Computed values

cubic TiBaO₃, +3% (001) biaxial strain / rigid-ion Morse (force field) / strain energy per atom 13.70 meV per atom / average in-plane stress (tensile positive) 5.479 GPa
Bi₃Sb (space group Pm, monoclinic), uniaxial strain ∥ [001]: +2.25%, transverse dimensions constant / PBE+D3 / strain energy per atom 3.165 meV per atom / applied uniaxial stress (σ > 0 for tension) 1.232 GPa
Sb₂Te₃, free-standing 2D crystal, biaxially strained in plane by +1% / revPBE+D3(BJ) / strain energy per atom 1.747 meV per atom / mean normal membrane stress (tension positive) 0.907 N/m
ordered Sn₀.₁₂₅Si₀.₃₇₅Ge₀.₅ (space group Pmm2, orthorhombic), -1% (001) biaxial strain / GFN1-xTB (tight binding) / strain energy per atom 1.595 meV per atom / average in-plane stress (tensile positive) -1.062 GPa
Ti₃Sr₂BaO₉ (space group P-3m1, trigonal), -1% (11-20) biaxial strain / rigid-ion Morse (force field) / strain energy per atom 2.762 meV per atom / average in-plane stress (tensile positive) -3.641 GPa
GeSi₃C (space group Cm, monoclinic), (001)-plane biaxial strain: +3%, cell clamped out of plane / PET-OMat-S (machine-learned potential) / strain energy per atom 21.92 meV per atom / average in-plane stress (tensile positive) 6.632 GPa
HfSiC₂ (space group R3m, rhombohedral), +1.12% shear deformation between [11-20] and [1-100] / r2SCAN / strain energy per atom 0.544 meV per atom / shearing stress (τ) 1.173 GPa
Ni₂Pd₂Co₃ (space group R3m, rhombohedral), +0.8% (0001) biaxial strain / PET-OMat-S (machine-learned potential) / strain energy per atom 1.839 meV per atom / average in-plane stress (tensile positive) 2.940 GPa
GaInCd₂O₅ (space group P6₃/mmc, hexagonal), +1.6% (10-10) biaxial strain / PBE / strain energy per atom 3.390 meV per atom / average in-plane stress (tensile positive) 2.530 GPa
GaSe (space group I4/mcm, tetragonal), uniaxial strain ∥ [110]: +2.4%, transverse dimensions constant / PBEsol / strain energy per atom 1.765 meV per atom / applied uniaxial stress (σ > 0 for tension) 1.244 GPa
FeBi₂ScO₆ (space group R3, rhombohedral), uniaxial strain ∥ [0001]: +2.4% / MACE-MPA-0 (machine-learned potential) / strain energy per atom 3.324 meV per atom / applied uniaxial stress (σ > 0 for tension) 3.185 GPa
SiO₂ (space group P6₂22, hexagonal), +1% (0001) biaxial strain / Tersoff (force field) / strain energy per atom 0.934 meV per atom / average in-plane stress (tensile positive) 1.047 GPa
Ga₂Zr₃ (space group P4/mbm, tetragonal), +1.5% (001) biaxial strain / PBEsol (remark: doubtful) / strain energy per atom 2.423 meV per atom
TaTiO₄ (space group Cmmm, orthorhombic), uniaxial strain ∥ [010]: -2% / CHGNet 0.3.0 (machine-learned potential) / strain energy per atom 2.744 meV per atom / applied uniaxial stress (σ > 0 for tension) -3.542 GPa
NbFePb₂O₆ (space group P4/mmm, tetragonal), -1% (100) biaxial strain / SevenNet-0 (machine-learned potential) / strain energy per atom 2.255 meV per atom / average in-plane stress (tensile positive) -2.748 GPa
ordered ZnSe₀.₅Te₀.₅ (space group P-4m2, tetragonal), (100)-plane biaxial strain: +1%, cell clamped out of plane / Stillinger-Weber (force field) / strain energy per atom 2.652 meV per atom / average in-plane stress (tensile positive) 1.610 GPa
GaIn₃Te₂Se₂ (space group P3m1, trigonal), uniaxial strain ∥ [1-100]: -0.5% / LDA / strain energy per atom 0.124 meV per atom / applied uniaxial stress (σ > 0 for tension) -0.282 GPa
Ga₄Sb₃Bi (space group P-43m, cubic), (001)-plane biaxial strain: +2.4%, cell clamped out of plane / PET-OMAD-S (machine-learned potential) / strain energy per atom 10.09 meV per atom / average in-plane stress (tensile positive) 2.189 GPa
W₇Ta (space group P2/m, monoclinic), uniaxial strain ∥ [001]: -2.25%, transverse dimensions constant / EAM (force field) / strain energy per atom 12.85 meV per atom / applied uniaxial stress (σ > 0 for tension) -11.63 GPa
tetragonal TiPbO₃ (space group P4mm, tetragonal), (001)-plane biaxial strain: +3%, cell clamped out of plane / PET-OMat-S (machine-learned potential) (remark: doubtful: it relaxed to a cell whose proportions differ from the given one's by over 8%) / strain energy per atom 18.41 meV per atom / average in-plane stress (tensile positive) 6.400 GPa
PbSiGe₂ (space group Pmm2, orthorhombic), uniaxial strain ∥ [100]: +4.5%, transverse dimensions constant / LAK / strain energy per atom 16.81 meV per atom / applied uniaxial stress (σ > 0 for tension) 4.112 GPa
NbTaLa₂O₈ (space group P2, monoclinic), uniaxial strain ∥ [001]: -0.5% / MACE-MPA-0+D3(BJ) (machine-learned potential) / strain energy per atom 0.187 meV per atom / applied uniaxial stress (σ > 0 for tension) -0.832 GPa
PtAg3 (space group Pm-3m), +2.25% biaxial strain in the (001) plane, other dimensions held / SevenNet-l3i5 (machine-learned potential) / strain energy per atom 13.55 meV per atom / average in-plane stress (tensile positive) 5.282 GPa
rhombohedral perovskite AlBiO₃, uniaxial strain ∥ [0001]: +2.4%, transverse dimensions constant / PET-MAD-S 1.6 (machine-learned potential) / strain energy per atom 4.537 meV per atom / applied uniaxial stress (σ > 0 for tension) 5.379 GPa
Ta2VMn (space group P2/m), +2% biaxial strain in the (001) plane / MACE-MPA-0 (machine-learned potential) / strain energy per atom 11.31 meV per atom / average in-plane stress (tensile positive) 5.735 GPa
Al₂BiLaO₆ (space group R32, rhombohedral), -1.5% (0001) biaxial strain / CHGNet 0.3.0+D3(BJ) (machine-learned potential) / strain energy per atom 4.444 meV per atom / average in-plane stress (tensile positive) -4.415 GPa
C14 CrBe₂, -0.8% (10-10) biaxial strain / MACE-MPA-0 (machine-learned potential) / strain energy per atom 1.247 meV per atom / average in-plane stress (tensile positive) -2.844 GPa
Ta₃SiC₄ (space group P-43m, cubic), +0.75% shear deformation between [001] and [110] / PET-OMAD-S (machine-learned potential) / strain energy per atom 0.132 meV per atom / shearing stress (τ) 0.535 GPa
Ba2RuNbO6 (space group P4/mmm), +3% biaxial strain in the (110) plane, other dimensions held / SevenNet-l3i5 (machine-learned potential) / strain energy per atom 25.66 meV per atom / average in-plane stress (tensile positive) 9.197 GPa
Zn₂MgO₃ (space group P3m1, trigonal), +1.2% (0001) biaxial strain / PET-MAD-S 1.6 (machine-learned potential) / strain energy per atom 2.216 meV per atom / average in-plane stress (tensile positive) 2.469 GPa
beta-Y₂Si₂O₇, uniaxial strain ∥ [010]: +1.5% / r²SCAN+D3(BJ) / strain energy per atom 0.978 meV per atom / applied uniaxial stress (σ > 0 for tension) 1.632 GPa
VMoO5, sheet, +1% uniaxial strain in its plane, at right angles to a shortest lattice vector / SevenNet-l3i5 (machine-learned potential) / strain energy per atom -0.203 meV per atom / uniaxial membrane stress (negative in compression) -0.150 N/m